{"compound": "Fe6PtCu", "space_group": "P4/mmm, No. 123", "method": "PET-OMat-S (machine-learned potential)", "formation enthalpy [eV/atom]": 0.0}